Computed values

[DD-RSH-CAM] tetragonal zirconia in P4₂/nmc, tetragonal, Ti at the Zr position (remark: this charge state isn't settled): nearest-neighbour distance dNN of Ti (neighbour: O), charge -3 = 2.15 angstrom, displacement of Ti from the lattice site in charge state -3 = 0.21 angstrom